First-principles data

r2SCAN+rVV10 predicts that I<sub>2</sub>Mg<sub>2</sub>SnTe<sub>2</sub> (#164) has a total magnetic moment per atom of 0.0 μ_B/atom.

r2SCAN gives the (02-21) surface of NaBiHf2O6 (R3) a surface formation energy of 1.2 J/m².

r2SCAN+rVV10 gives As<sub>2</sub>In<sub>6</sub>SSe<sub>5</sub> (#1) a ρ<sub>calc</sub> of 5.17 g/cm³, an energy relative to competing phases of 22 meV per atom and an E<sub>coh</sub> of 3.33 eV atom⁻¹.

r2SCAN predicts that CoH<sub>3</sub>Zr (#63) has an incompressibility of 149 GPa.

r2SCAN+D4 predicts that AuBi<sub>4</sub>Te<sub>3</sub> (#166) has a mean atomic volume of 32 A^3/atom.

r2SCAN gives Co<sub>2</sub>KP<sub>2</sub> (#139) a ρ<sub>calc</sub> of 4.15 g/cm³, an energy relative to competing phases of -84 meV per atom, an E<sub>coh</sub> of 4.00 eV atom⁻¹ and a density of states at the Fermi energy of 0.34 per eV per atom.

r2SCAN+U predicts that Sr5V3O13 (P-6) has a formation energy per atom of -3.0 eV atom⁻¹.

r2SCAN gives LuCo4B4 (P42/nmc) a mean atomic volume of 9 A^3/atom.

r2SCAN predicts that Al<sub>2</sub>Mn<sub>2</sub>Si (#129) has a largest atom-resolved magnetic moment of 2.56 μB, a magnetization of 0.84 T, a Fermi-level spin polarization magnitude of 33 % and a min(E<sub>non</sub>-FM) − E<sub>FM</sub> of 4 meV per magnetic atom.

r2SCAN predicts that PdIn (P213) has a shear modulus G of 36 GPa and a tensile modulus of 99 GPa.

DD-RSH-CAM with spin-orbit coupling predicts that BaFO<sub>4</sub>PZn (#14) has a computed DD-RSH-CAM minimum direct gap minus fundamental gap of 0.00 eV.

r2SCAN+rVV10 predicts that the (001) surface of LiBi3O3SIF (P21/m) has a surface formation energy of 0.1 J/m².